Computed values

With rMS-RPBEl, we obtain for a neutral Mo vacancy in a sheet of NbMoSe4 (36-atom cell) a vacuum work function of 5.35 eV.
With HSE06, we obtain for the (100) surface of Ba2CaB2S6 in C2/m (5.0 Å film) a VBM depth below vacuum of 4.82 eV.
Calculations on neutral Va(Sb) in Zn₂Ca₅Sb in Fmmm (32 atoms per supercell) with r2SCAN-L yield a D(E) averaged from about 0.4 eV below to about 0.4 eV above E_F of 0.873 states/eV per atom.
With HSE06, we obtain for the (010) surface plane of NiPt₃Co₄ in Immm (film 9.3 angstroms in thickness) (remark: doubtful: the cells may be in different spin or electronic states, so their differences needn't come from the stated change) a vacuum work function of 4.63 eV.
Calculations on CoTa₅ in Cmmm with PET-OMat-S (machine-learned potential) yield a volume per atom of 17.0 Å³ per atom.
Calculations on the (101̄0) surface plane of Au₂PdLa₃Mg₃ in P6̄2m (film 6.7 angstroms in thickness) with HSE06 yield a calculated band gap E_g of 0.00 eV.
Calculations on P substituting for Se in Cs2Cd2OSe2 in C2/m (1 in 8) with PBEsol yield a net magnetic moment of the simulation cell (spin only) of 1 μ_B and a maximum local spin moment of 0.356 μ_B.
With HSE06, we obtain for PtBi2Se in R-3m a D(E) averaged from about 0.2 eV below to about 0.2 eV above E_F of 0.442 states/eV per atom and an average electron speed at the Fermi level of 10.24 10⁵ m/s.
With HSE06, we obtain for In6AlGa3P10 in C2 a calculated band gap E_g of 1.85 eV.
With PBEsol, we obtain for ZnMgCu₇Ca₃ in R3m a volume per atom of 16.5 Å³ per atom.
Calculations on the (0001) surface plane of Al₆Ni in R3̄ (film 11.2 angstroms in thickness) with PBEsol (remark: doubtful) yield a D(E) averaged from about 0.2 eV below to about 0.2 eV above E_F of 0.388 states/eV per atom.
With r2SCAN+SOC, we obtain for neutral Bᵢ in Hf₆ScN₈ in Fm3̄m (60 atoms per supercell) (remark: doubtful) a D(E) averaged from about 0.4 eV below to about 0.4 eV above E_F of 0.172 states/eV per atom.
With r2SCAN-L, we obtain for the (11-20) surface of Na4AgI5 in R-3m (8.9 Å film) (remark: doubtful: it includes the strain energy of another functional's geometry) an E_surf of 0.21 J m-2.
Calculations on PtBaSi₃ in I4mm with r2SCAN yield a volume per atom of 19.7 Å³ per atom.
Calculations on the (100) surface plane of Co₃Ta in I4/mmm (film 3.6 angstroms in thickness) with HISS yield a D(E) averaged from about 0.2 eV below to about 0.2 eV above E_F of 0.198 states/eV per atom, a spin polarisation near the Fermi level of 47.15 % and a maximum local spin moment of 1.932 μ_B.
Calculations on the (010) surface plane of WVTaSi₆ in Fmm2 (film 7.9 angstroms in thickness) with PET-MAD-S 1.6 (machine-learned potential) yield an E_surf of 2.04 J m-2.